DFT results

Hf5AlC2 [P-6m2] | r²SCAN | phonon-limited basal-plane resistivity at 300 K 25.63 uOhm cm | phonon-induced electrical resistivity in the c direction at 300 K 185.4 uOhm cm | electron mean free path (EMFP) at 300 K 6.950 nm
LiYPdSi [F-43m] | BEEF-vdW | incompressibility 93 GPa
Ca2La4Sn2CN [I4/mmm] | vdW-DF | atomic volume 27.8 Å³ per atom
ordered Ba0.5Ca0.5As [P-6m2] | SevenNet-0 (machine-learned potential) | G_VRH 16.72 GPa | Young's modulus (Voigt–Reuss–Hill average) 43.64 GPa | C11 59.42 GPa | C12 27.62 GPa | C13 26.37 GPa | C33 56.08 GPa
In3Ga2P3As2 [Imm2], +2% equibiaxial strain in (001), other strain components zero | HSE | calculated electronic band gap 0.91 eV
RuPtGa2 [Fm-3m] | vdW-DF-C09 | density of states within about 0.2 eV of the Fermi energy 0.427 states/eV per atom
TiPt2S2Se4 [P3m1], at 4 GPa | DFT-LDA | atomic volume 18.0 Å³ per atom
Ba2GeO4 [I4/mmm], +2% strain applied along the [001] axis | rigid-ion Morse (force field) | strain-induced change in total energy 2.495 meV atom⁻¹ | σ_uniaxial (tensile > 0) 2.680 GPa
Al2SnSe [I-42d] | B3LYP | calculated electronic band gap 1.91 eV
CuIrS2 [P21/m] | GGA-PBEsol | atomic volume 17.9 Å³ per atom
CaPbO2S [P4mm] | HSE (remark: doubtful: it includes the strain energy of another functional's geometry) | enthalpy of formation -1.52 eV/atom
LiZrPdIn [F-43m] | GGA-PBEsol (remark: doubtful) | static ε_r 28.4